Computed values

gas-phase dissociative electron attachment e⁻ + HfCl2(NMe2) → HfCl2⁻ + NMe2 by CCSD(T)//ωB97X-D3(BJ) (remark: not checked against measurements) → 0 K thermochemical threshold energy 2.76 eV
alpha-quartz SiO2, vacancy-C pair (VO–CSi), charge +1, spin 1/2, about C1 symmetry, nucleus: O with 1 C at 1.28 Å and 1 Si at 1.71 Å, 4.05 Å from the atom with the most spin by HSE (remark: this charge is never the stable one) → ¹⁷O A-tensor eigenvalue of smallest magnitude -3.23 MHz, ¹⁷O principal hyperfine coupling constant (middle by magnitude) -3.26 MHz, principal component of A(¹⁷O) with the largest absolute value -4.76 MHz, A_iso^core(¹⁷O) 0.14 MHz
H atom transfer from adsorbed RuO(OH) to the Al-terminated RuAl(100) surface, leaving RuO2* by optB88-vdW//rev-vdW-DF2 (remark: the same calculation in rev-vdW-DF2 missed its lab check) → forward barrier Ea,fwd, referenced to the adsorbed reactant 1.07 eV
hydroxylated α-Al2O3(0001) with a bridging OH density of 15.3 nm⁻², band of the bend of OH bonded to two Al (the 3rd highest in wavenumber of 3 such; one mode per cell) at the reacting site before the step O-H* + HfCl4 → O-HfCl3* + HCl, 1.4 nm² supercell by r²SCAN+rVV10 (remark: such values missed their lab check in r2SCAN+rVV10; less sure, as it couples to atoms that were held) → harmonic wavenumber 763 cm⁻¹, ν̃_harm with H replaced by ²H 607 cm⁻¹
diamond cubic Si (#227), substitutional Rh impurity (RhSi), charge 0, spin 1/2, about C3v symmetry, nucleus: Si with 1 Rh at 2.30 Å and 3 Si at 2.35 to 2.39 Å, 3.9 Å from the atom with the most spin, mean of 3 alike by PBEsol on HSE06 geometries (remark: sensitive to the k-mesh) → atomic spin population (Voronoi partitioning) 0.037 electrons
Ta (#229), interstitial O diffusion, at the highest-energy saddle point for 3D diffusion, O coordinated by 4 Ta by r²SCAN → energy ħω of the lower of the two O modes transverse to the diffusion path (frozen lattice) 64 meV, energy ħω of the higher of the two O modes transverse to the diffusion path (frozen lattice) 64 meV
ZrSi2 (Cmcm), (011) surface, outer planes as cut: Si/Zr/Si2/Zr at depths of 0.0/0.2/0.7/1.2 Å, axes: 3.7 × 14.8 × 3.7 Å by r²SCAN+rVV10//rev-vdW-DF2 (remark: not checked against measurements; the surface reconstructs far from this termination) → workfunction 3.81 eV [experiment: ZrSi2 (Cmcm): work function = 3.8 eV (298 K)]
diamond(100)-(2×1), with one H on each dimer atom, surface C atom (bonded to 4 C; 1.6 Å below the surface's top heavy atom; one of 8 alike) by PBEsol ΔSCF on r²SCAN+rVV10 geometries → vacuum-referenced C 1s core-level binding energy calibrated against one experimental peak 288.75 eV
RhAl (#221), isolated 1.04 nm thick (100) slab, 7 atomic layers, symmetric Al termination by RPBE on rescaled r²SCAN geometries (remark: the relaxation wasn't fully converged; functionals differ widely on its moments) → N(EF) 0.737 states/(eV atom)
non-crystalline In–Ga–Zn oxide with [In]:[Ga]:[Zn] = 3:1:2, In atom (bonded to 4 O and 1 H; to 5 O without the defect; 2.16 Å from the defect) at an O vacancy holding one H (charge +1; as H on metal; the missing O was bonded to 2 In and 1 Ga; nearest metals Ga at 1.8 Å, In at 2.2 Å, In at 2.4 Å, Ga at 3.4 Å and Zn at 3.5 Å) by r²SCAN (remark: such values missed their lab check, which had only other elements; a learned potential made the glass; the sign means little, as η is near 1) → ¹¹⁵In NQCC (C_Q) 133 MHz, electric-field-gradient (EFG) asymmetry η 0.92
the reaction CH2CH* → C2H2* + H* on Mo/N-terminated β-Mo2N(001) by harmonic transition-state theory on r²SCAN+rVV10//rev-vdW-DF2 (remark: the same calculation in rev-vdW-DF2 missed its lab check on barriers) → log10(k1/s⁻¹), forward step, T = 200 °C 9.6, log10(k1/s⁻¹), forward step, T = 300 °C 10.2, log10(k1/s⁻¹), forward step, T = 400 °C 10.7, lg(k_rev/s⁻¹) at 300 °C, site-normalised, unit coverages 9.1
am-InGaZnO4, O atom (bonded to 1 In and 2 Ga; 3.02 Å from the defect) at an O vacancy (charge 0; the missing O was bonded to 2 In and 1 Ga; nearest metals In at 1.9 Å, In at 1.9 Å, Ga at 3.0 Å, In at 3.1 Å and Ga at 3.5 Å) by LAK on r²SCAN geometries (remark: such values missed their lab check; a learned potential made the glass) → C_Q(¹⁷O) 5.22 MHz
the gas-phase reaction SiH3Br → SiH2 + HBr by ωB97M(2)//PBE0-D3(BJ) → reaction enthalpy at 298 K 312.3 kJ/mol
Mo(110) (clean surface), C atom (in C12H11Mo; bonded to H, 2 C and Mo, and to Mo of the surface; C-C 1.43 to 1.47 Å, C-Mo 2.47 Å, C-surface Mo 2.70 Å) of reacted Mo(C6H6)2 (split into C12H11Mo (on Mo) and H (on Mo)), adsorbate coverage of 0.89 per nm² by RPBE ΔSCF on r²SCAN+rVV10 geometries (remark: its lab check passed, but had no case like this; other products may be lower) → C 1s BE (vs. EF, one-point calibration to experiment) 284.26 eV
amorphous In-Ga-Zn oxide (In:Ga:Zn = 1:1:2), O atom (bonded to 1 In and 3 Zn; 2.69 Å from the defect) at an O vacancy holding two H (charge 0; as two H on metals; the missing O was bonded to 1 In and 3 Zn; nearest metals Zn at 1.8 Å, In at 2.1 Å, Zn at 2.1 Å, Zn at 2.6 Å and Zn at 3.5 Å) by r²SCAN (remark: such values missed their lab check; a learned potential made the glass) → C_Q(¹⁷O) -1.39 MHz, electric-field-gradient (EFG) asymmetry η 0.71
otherwise clean 2×1 surface of fully strained Si0.5Ge0.5(001) on Si, in-plane strain −2.0%, reaction PH2* → PH* + H* (decomposition of an adsorbed fragment; the group's H moves to a surface Si atom that is two bonds from its site, and its P atom bonds to a surface Ge atom that is two bonds from its site) at the two atoms of one dimer (Si-PH2 and Si-H), surface cell area 2.36 nm² by r²SCAN+rVV10 (remark: not checked against measurements; a state with two lone dangling bonds may have a lower, spin-polarized form; one random arrangement of the alloy; the reference surface relaxed to a lower form) → ΔE_rxn 0.08 eV
theta-CuAl2, Nb incorporated on the Cu sublattice (NbCu) by RPBE (remark: not checked against measurements) → relaxation volume 14.2 Å³, slope of the defect formation energy versus biaxial strain in the (001) plane (tensile positive) -101 meV/%, strain coefficient of the formation energy for uniaxial stress along [100], tension positive -32 meV/%
Ru(0001) surface with a 1/4 ML p(2×2) oxygen adlayer in hcp hollow sites, Cl atom (bonded to 3 Ru of the surface) of the adsorbed product of the step TiCl4 → TiCl3* + Cl*, adsorbate coverage of 0.99 per nm² by r²SCAN ΔSCF on r²SCAN+rVV10 geometries (remark: its lab check passed, but had no case like this; the product may have lower forms) → Cl 2p3/2 BE (vs. EF, one-point calibration to experiment) 198.58 eV
isolated neutral Ni–Hf atom pair, Φ = V/VC, with VC the bare-nucleus Coulomb repulsion, lowest electronic state found by scalar-relativistic r²SCAN (remark: not checked against measurements; lacks spin-orbit coupling, which matters here) → Coulomb screening function at an internuclear distance of 1 Å 0.00443, Coulomb screening function at an internuclear distance of 1.1 Å 0.00287, Coulomb screening function at an internuclear distance of 1.2 Å 0.00182, Coulomb screening function at an internuclear distance of 1.3 Å 0.00112, Coulomb screening function at an internuclear distance of 1.4 Å 0.000654, Coulomb screening function at an internuclear distance of 1.5 Å 0.000340
Si2Cl6 adsorbed on Si-terminated IrSi(011) (axes b < a < c) by detailed balance with unit sticking on r²SCAN+rVV10//rev-vdW-DF2 (remark: the same calculation in rev-vdW-DF2 missed its lab check on binding energies) → log₁₀ of the desorption rate coefficient in s⁻¹ at 200 °C 10.5, log₁₀ of the desorption rate coefficient in s⁻¹ at 300 °C 11.5, log₁₀ of the desorption rate coefficient in s⁻¹ at 400 °C 12.2
a free-standing (100) film of 6 cation layers cut from monoclinic (P21/c) ZrO2, with 1 × (3 O replaced by 2 N) on each face per 28 Å² cell by PBEsol on r²SCAN+rVV10 geometries (remark: not checked against measurements) → surface energy σ (mean of both faces, relative to the crystal and free NH3 and H2O at 0 K) 4.15 J/m², relative energy ΔE with the bulk m-phase (P21/c) and isolated NH3 and H2O at 0 K as reference states 1196.5 meV per cation, reaction energy ΔE of the bare slab with NH3, giving off H2O, per 3 O removed and 2 N incorporated (ΔE < 0 favourable) 4.419 eV, vacuum-level difference ΔE_vac between the two sides (absolute value) 0.00 eV
4H-SiC, vacancy-P pair (VSi–PSi), 4H polytype, charge -2, spin 1/2, on the hexagonal site of Si and the quasi-cubic site of Si, about C1 symmetry, nucleus: C with 3 Si at 1.78 to 1.79 Å, 3.38 Å from the atom with the most spin by HSE → ¹³C Fermi contact term a 24.5 MHz, axial component b of the carbon-13 hyperfine tensor (A∥ = a + 2b) 11.0 MHz, atomic spin population (Voronoi partitioning) 0.115 electrons, atomic s spin population ρs (PAW sphere) 0.005 electrons, integrated p spin density inside the atomic PAW sphere 0.061 electrons
heavily doped SiGe (F-43m) with 3.12% substitution of Si by C ([C] = 7.3×10²⁰ cm⁻³), ordered-alloy model without spin-orbit coupling, periodic arrangement of neutral dopant atoms, undoped bulk r2SCAN cell dimensions by HSE06 on r²SCAN geometries (remark: this method missed its lab check; other states lie between the host-like edges) → calculated dopant-induced band-gap change ΔEg between host-derived band edges 0.001 eV
Ni (#225), interstitial Cl diffusion, FM, at the highest saddle point for 3D diffusion, Cl coordinated by 4 Ni by RPBE → Bader charge on Cl -0.54 e, Cl Bader volume 12.5 Å³, local magnetic moment on Cl 0.06 μ_B, net magnetic moment change vs. the perfect lattice -1.7 μ_B